Calculated properties

| formula | space group | system | functional | remark | result | measured |
|---|---|---|---|---|---|---|
| monoclinic CoAuNi2Si4 | Pm | - | SevenNet-l3i5 (machine-learned potential) | - | lowest optical phonon at the zone centre (negative if imaginary) 63.19 cm⁻¹ | - |
| monoclinic CrPdOSe | Pm | uniaxially strained by +3% along [100] | DFT-LDA | - | magnetic moment 0.00 μB/atom | - |
| trigonal In4Te2SeS | P3m1 | -3% (0001) biaxial strain | PBE+D3(BJ) | - | electron effective mass 0.09 m_e | - |
| Bi4SeTe5 | - | 2D sheet | HSE06@PBE | - | electron affinity 4.29 eV | - |
| tetragonal FeSnVO6 | P4_2nm | - | r2SCAN meta-GGA | - | magnetic moment 0.00 μB/atom | - |
| TiO2(B) | C2/m | -0.8% biaxial strain in the (001) plane | GGA-PBE | - | longest distance from O to its first shell of neighbours 2.174 Å; strain normal to the (001) plane 0.746 % | - |
| rutile SnO2 | P42/mnm | -1.5% uniaxial strain along [100] | PW91 | - | energy relative to the unstrained cell 1.049 meV/atom; uniaxial stress, positive in tension -1.629 GPa | - |
| monoclinic CuCd3Zn4O8 | Cm | - | RPBE | - | magnetic moment 0.06 μB/atom | - |
| tetragonal CsKAgSbCl6 | P4/nmm | - | GGA-PBEsol | - | formation energy -1.30 eV/atom | - |
| tetragonal GdNi9Ge2 | I4_1/amd | - | PBE+U | - | formation energy -0.33 eV/atom | - |
| cubic SiGe7 | P-43m | +1.6% (111) biaxial strain | GFN1-xTB (tight binding) | - | volume 24.5 Å³/atom | - |
| Co3O4 | Fd-3m | - | GGA-PBE | - | lattice constant a 8.094 Å; density 6.032 g/cm³; mean distance to the nearest neighbour 1.927 Å; shortest distance from Co to its first shell of neighbours 1.926 Å; longest distance from Co to its first shell of neighbours 1.930 Å | a = 8.084 Å (spinel), density 6.07 g/cm³ (288 to 298 K) |
| YCrO3 | Pnma | +1.2% shear strain between [100] and [001] | GGA-PBEsol | not the ground state | mean distance to the nearest neighbour 2.023 Å; shortest distance from O to its first shell of neighbours 1.966 Å; longest distance from O to its first shell of neighbours 2.276 Å | - |
| TaNbN2 | P-6m2 | +3.6% biaxial strain in the (10-10) plane, other dimensions held | GGA-PBEsol | - | mean distance to the nearest neighbour 2.227 Å; shortest distance from Ta to its first shell of neighbours 2.225 Å; longest distance from Ta to its first shell of neighbours 2.255 Å | - |
| Sn3SiGe2 | Imm2 | +2% biaxial strain in the (001) plane | GGA-PBEsol | - | longest distance from Si to its first shell of neighbours 2.621 Å; strain normal to the (001) plane -1.928 % | - |
| rock-salt CaSe | Fm-3m | - | GGA-PBE | - | density 3.726 g/cm³; mean distance to the nearest neighbour 2.982 Å; lattice constant a 5.965 Å; mean distance from the Se site to its 6 nearest neighbours 2.982 Å | density 3.82 g/cm³, a = 5.91 Å (rocksalt) |
| orthorhombic Cs2Te3 | Cmc2_1 | [100]–[010] shear strain: +1.5% | r2SCAN meta-GGA | - | hole mass (harmonic mean over directions) 1.279 m_e; energy relative to the unstrained cell 0.238 meV/atom; shear stress 0.108 GPa | - |
| orthorhombic Al3P2As | Imm2 | - | GGA-PBE | without LO-TO splitting | highest zone-center phonon 426 cm-1 | - |
| trigonal NbWMo | P3m1 | -2% (0001) biaxial strain | GGA-PBEsol | - | mean Fermi velocity 7.705 10⁵ m/s; energy relative to the unstrained cell 15.37 meV/atom; mean in-plane stress, positive in tension -7.527 GPa | - |
| tetragonal V2S5 (divanadium pentasulfide) | I4/mmm | - | GGA-PBE | - | formation energy -0.34 eV/atom | - |
| hexagonal Cr2MoN3 | P-62m | P-62m site ordering, fraction of unlike pairs = 42% | r2SCAN meta-GGA | doubtful: it includes the strain energy of another functional's geometry | formation energy -0.53 eV/atom | - |
| tetragonal BaSnO2 | P4mm | - | DFT-LDA | - | bulk modulus 72 GPa | - |
| rhombohedral Cd3Mg4S4Se3 | R3m | - | GGA-PBE | - | electron effective mass 0.17 m_e | - |
| RhCoPt2 | C2/m | - | DFT-LDA | - | magnetic moment 0.64 μB/atom | - |